- Ga2In4Se5S (space group P3m1), at 2 GPa: rev-vdW-DF2 (remark: doubtful: the gap is so narrow that the bands may be inverted) hole mass (harmonic mean over directions) 0.092 m_e
- Sr2P2O5 (space group Immm): DFT-LDA (remark: doubtful: the gap is so narrow that the bands may be inverted) hole mass (harmonic mean over directions) 0.559 m_e